{"formula": "gaseous HONO", "case": "name: nitrous acid", "xc": "ωB97M-V//ωB97X-D3(BJ)", "nitrogen 2p content of the orbital containing the added electron in the relaxed negative ion [%]": 55, "oxygen 2p content of the orbital containing the added electron in the relaxed negative ion [%]": 43, "excess-electron orbital RMS radius (optimised anion) [Å]": 1.2}
{"formula": "the aqueous equilibrium [Co(C5H7O2)(H2O)4]⁺ ⇌ [Co(C5H7O2)(OH)(H2O)3] + H⁺", "case": "ligand, in any protonation state: acetylacetonate", "xc": "ωB97M-V/SMD//B3LYP-D4 with 12 explicit outer waters", "remark": "this method missed its lab check; the method's mean absolute error on like measurements is 1.6 log units", "pKa (25 °C)": 7.1, "standard Gibbs energy of reaction (ΔrG°) at 25 °C [kJ/mol]": 40.4}
{"formula": "amorphous In-Ga-O with In:Ga = 2:1", "case": "O atom (bonded to 4 In; 3.26 Å from the defect) (the higher in coupling of 2 such) at interstitial H (charge +1; as a hydroxyl; nearest metals In at 2.4 Å, In at 2.6 Å, In at 2.7 Å, In at 2.7 Å and Ga at 2.9 Å)", "xc": "LAK on r2SCAN geometries", "remark": "such values missed their lab check; a learned potential made the glass", "¹⁷O C_Q [MHz]": -1.83}
{"formula": "monoclinic HfO2", "sg": "P21/c", "case": "Co on Hf's site, net spin 3 μB at charge +2 and 2 μB at charge +1, in a metastable form at charge +2", "xc": "r²SCAN", "remark": "the same atoms are lower as another defect; the spin is unsure; one charge would lose its carrier to a band; from an extrapolated curve; such values missed their lab check", "relaxation energy in charge state +2, from the equilibrium geometry of charge state +1 [eV]": 0.54, "dimensionless Huang–Rhys coupling constant S for the defect relaxing in charge state +2 from its charge +1 geometry": 15}
{"formula": "rutile cell of 24 TiO2 formula units with 2 Ti replaced with Y and 1 O atom removed", "case": "most stable ordering identified (P1), optimized at zero stress, undistorted rutile axes labeled so that a ≤ b", "xc": "LDA", "remark": "the same calculation in PBEsol on the r2SCAN+rVV10 structure missed its lab check; the rutile cell can't hold a distortion that may lower it", "high-frequency dielectric constant along a": 6.55, "ε∞ along b": 6.57, "optical permittivity ε∞ along c": 7.69}
{"formula": "InGaZnO4 (amorphous, low density, 5.24 g/cm³)", "case": "O atom (bonded to 2 In and 1 Ga at 1.86 to 2.16 Å), melt-quench model no. 6, without defects", "xc": "HSE06 on r2SCAN geometries", "remark": "such values missed their lab check; a learned potential made the glass", "¹⁷O C_Q [MHz]": 4.49}
{"formula": "polar orthorhombic (Pca21) ZrO2 with Ga on 6.25% of the cation sites and compensating vacancies on 1.56% of the O sites", "case": "(001) film at +1% biaxial strain, one quasi-random Zr30Ga2O63 cell, single domain, axis 1 the long one and 3 along the polarization as counted from fluorite", "xc": "LDA", "remark": "not checked against measurements", "stiffness tensor element c44 [GPa]": 68, "stiffness tensor element c55 [GPa]": 58, "stiffness tensor element c66 [GPa]": 93}
{"formula": "self-trapped holes (a peroxide at charge +2) in amorphous In-Ga-Zn oxide (In:Ga:Zn = 1:3:2)", "case": "on atoms within a few Å of an O site at the top of the valence band, originally bonded to Zn at 1.89 Å, Zn at 1.98 Å, In at 2.04 Å", "xc": "HSE06 (relaxed in HSE06)", "remark": "a learned potential made the glass; not checked against measurements, and a related check on crystals missed; one site in one model", "effective correlation energy U [eV]": -0.03}